Calculated properties

1. Ru(0001) (clean surface), reaction RuO4 → RuO3* + O* at a full inhibitor layer of acetylacetone (enol) (bound by Hacac → C5H7O2* + ½ H2; 2.5 per nm²), less one molecule per cell,, in-plane cell area 1.57 nm², pressure of the gas 10 Pa: transition-state theory on r2SCAN+rVV10 (remark: not checked against measurements; other bonds change too; with estimated vibrations) log10 of the reverse rate constant in s⁻¹ at 250 °C 2.4
2. W(110) (clean surface), reaction Hf(NEtMe)4 → C12H31HfN4* + H* (by C-H scission; Hf(NEtMe)4 = tetrakis(ethylmethylamido)hafnium) at a full inhibitor layer of trimethoxy(propyl)silane (bound by Si(nPr)(OMe)3 → SiC5H13O2* + CH2O* + ½ H2; 2.0 per nm²), in-plane cell area 1.48 nm², pressure of the gas 10 Pa: transition-state theory on rev-vdW-DF2//r2SCAN+rVV10 (remark: not checked against measurements; a product has no bond to the surface, and might desorb; an unconfirmed saddle; the inhibitors move aside, over an unknown barrier; with estimated vibrations) log10 of the reverse rate constant in s⁻¹ at 250 °C 7.9
3. a-HfO2 with a surface OH coverage of 6.7 per nm², reaction O-H* + Hf(OtBu)4 → O-Hf(OtBu)3* + tBuOH (Hf(OtBu)4 = tetrakis(tert-butoxo)hafnium) at a full inhibitor layer of bis(dimethylamino)dimethylsilane (bound by SiMe2(NMe2)2 + H* → SiC4H12N* + C2H7N; 1.7 per nm²), less one molecule per cell,, in-plane cell area 1.19 nm², pressure of the gas 10 Pa: transition-state theory on HSE06-D3(BJ)//r2SCAN+rVV10 (remark: not checked against measurements; one patch of a glass that a learned potential made; with estimated vibrations) log10 of the reverse rate constant in s⁻¹ at 250 °C 10.5, log10 of the reactive uptake coefficient at 250 °C -0.4
4. bare C54 TiSi2(001) surface, reaction MoO2Br2 → MoO2* + Br* + Br* (in which further bonds part too), in-plane cell area 1.57 nm², pressure of the gas 10 Pa: transition-state theory on r2SCAN+rVV10 (remark: this method missed its lab check on sticking probabilities; a lower path may exist; its electronic state is in doubt; other bonds change too; the slab has a lower form) log10 of the reverse rate constant in s⁻¹ at 250 °C 6.2, log10 of the reactive uptake coefficient at 250 °C 0.0
5. amorphous Si3N4 with surface densities of 4.3 NH2 and 4.3 NH per nm², reaction [C2H3O2]* + Mo(PhEt)2 → [C2H3O2]Mo(PhEt)* + PhEt (Mo(PhEt)2 = bis(ethylbenzene)molybdenum) at a full inhibitor layer of acetic acid (bound by AcOH + NH2* → C2H3O2* + NH3; 4.3 per nm²), in-plane cell area 1.16 nm², pressure of the gas 10 Pa: transition-state theory on rev-vdW-DF2//r2SCAN+rVV10 (remark: not checked against measurements; from a constrained structure, not a true saddle; its edge-sharing tetrahedra may be unusually reactive; one patch of a glass that a learned potential made; the slab has a lower form; the top may be a constrained point on the way into the layer; with estimated vibrations) log10 of the reverse rate constant in s⁻¹ at 250 °C 6.5, log10 of the reactive uptake coefficient at 250 °C -23.1
6. Cu2O(100) with bridging OH at an areal density of 5.6/nm², standing in for copper's native oxide, reaction O-H* + Hf(OtBu)4 → O-Hf(OtBu)3* + tBuOH (Hf(OtBu)4 = tetrakis(tert-butoxo)hafnium), in-plane cell area 1.43 nm², pressure of the gas 10 Pa: transition-state theory on rev-vdW-DF2//r2SCAN+rVV10 (remark: this method missed its lab check on sticking probabilities; crowded by its periodic images) log10 of the reverse rate constant in s⁻¹ at 250 °C 6.3, log10 of the reactive uptake coefficient at 250 °C -4.2
7. a-SiO2 with a surface OH coverage of 4.1 per nm², reaction [C4H9O3P]H* + HfCl4 → [C4H9O3P]HfCl3* + HCl at a full inhibitor layer of butylphosphonic acid (bound by BuPO3H2 + OH* → PC4H10O3* + H2O; 3.4 per nm²), in-plane cell area 1.45 nm², pressure of the gas 10 Pa: transition-state theory on ωB97M-V//r2SCAN+rVV10 (remark: not checked against measurements; a chelated product may be lower; an unconfirmed saddle; one patch of a glass that a learned potential made; the slab has a lower form; with estimated vibrations) log10 of the reverse rate constant in s⁻¹ at 250 °C 10.5
8. Mo(110) (clean surface), reaction MoO2(acac)2 → C10H13MoO6* + H* (by C-H scission; MoO2(acac)2 = bis(acetylacetonato)dioxomolybdenum), in-plane cell area 1.54 nm², pressure of the gas 10 Pa: transition-state theory on optB88-vdW//r2SCAN+rVV10 (remark: r2SCAN+rVV10 missed its lab check on sticking probabilities; other bonds change too) log10 of the reverse rate constant in s⁻¹ at 250 °C 4.5, log10 of the reactive uptake coefficient at 250 °C 0.0
9. Co(0001) (clean surface), reaction C6H6N* + H2 → aniline + H* at a full inhibitor layer of aniline (bound by aniline → C6H6N* + ½ H2; 2.0 per nm²), in-plane cell area 1.47 nm², pressure of the gas 10 Pa: transition-state theory on optB88-vdW//r2SCAN+rVV10 (remark: r2SCAN+rVV10 missed its lab check on layers' densities and losses) log10 of the reverse rate constant in s⁻¹ at 250 °C 3.7, Arrhenius desorption energy E_des of the gaseous product, T = 250 °C 1.17 eV, 250 °C desorption rate constant of the gaseous product, as log10(k/s⁻¹) 7.3, log10 of the reactive uptake coefficient at 250 °C -6.7
10. clean (100) surface of TiN, reaction RuO4 → RuO3* + O* at a full inhibitor layer of acetylacetone (enol) (bound by Hacac → C5H7O2* + ½ H2; 3.4 per nm²), in-plane cell area 1.78 nm², pressure of the gas 10 Pa: transition-state theory on rev-vdW-DF2//r2SCAN+rVV10 (remark: not checked against measurements; each molecule is taken to wait as the bound ion; from a constrained structure, not a true saddle; the rate leaves out the wait in a deeper state, so may be far too fast; the top may be a constrained point on the way into the layer; with estimated vibrations) log10 of the reverse rate constant in s⁻¹ at 250 °C -6.1, log10 of the reactive uptake coefficient at 250 °C -2.2
11. a-Al2O3 with a surface OH coverage of 7.2 per nm², reaction O-H* + MoO2Br2 → O-MoO2Br* + HBr, in-plane cell area 1.11 nm², pressure of the gas 10 Pa: transition-state theory on ωB97M-V//r2SCAN+rVV10 (remark: r2SCAN+rVV10 missed its lab check on sticking probabilities; one patch of a glass that a learned potential made; other bonds change too; the slab has a lower form) log10 of the reverse rate constant in s⁻¹ at 250 °C 7.6, log10 of the reactive uptake coefficient at 250 °C 0.0
12. amorphous Ta2O5 with 4.7 OH per nm², reaction O-H* + Ru(EtCp)2 → O-Ru(EtCp)* + EtCpH (Ru(EtCp)2 = bis(ethylcyclopentadienyl)ruthenium) at a full inhibitor layer of (dimethylamino)trimethylsilane (bound by SiMe3(NMe2) + H* → SiC3H9* + C2H7N; 3.9 per nm²), less one molecule per cell,, 1.27 nm² cell, gas at 10 Pa: transition-state theory on ωB97M-V//r2SCAN+rVV10 (remark: not checked against measurements; one patch of a glass that a learned potential made; the slab has a lower form; with estimated vibrations) log10 of the reverse rate constant in s⁻¹ at 250 °C 6.8, Arrhenius desorption energy E_des of the gaseous product, T = 250 °C 0.69 eV, 250 °C desorption rate constant of the gaseous product, as log10(k/s⁻¹) 13.0, log10 of the reactive uptake coefficient at 250 °C -25.4
13. Cu(111) (clean surface), reaction Hf(NMe2)4 → C8H23HfN4* + H* (by C-H scission; Hf(NMe2)4 = tetrakis(dimethylamido)hafnium) at a full inhibitor layer of butyl(dimethylamino)dimethylsilane (bound by SiMe2(nBu)(NMe2) → SiC8H20N* + ½ H2; 1.3 per nm²), less one molecule per cell,, in-plane cell area 1.48 nm², pressure of the gas 10 Pa: transition-state theory on r2SCAN+rVV10 (remark: not checked against measurements; no path to this product was searched; with estimated vibrations) log10 of the reverse rate constant in s⁻¹ at 250 °C 6.3
14. hydroxylated monoclinic ZrO2(-111), with 4.5 bridging OH per nm², reaction O-H* + MoOF4 → O-MoOF3* + HF, 1.33 nm² cell, gas at 10 Pa: transition-state theory on r2SCAN+rVV10 (remark: this method missed its lab check on sticking probabilities; a lower path may exist) log10 of the reverse rate constant in s⁻¹ at 250 °C 4.1, log10 of the reactive uptake coefficient at 250 °C 0.0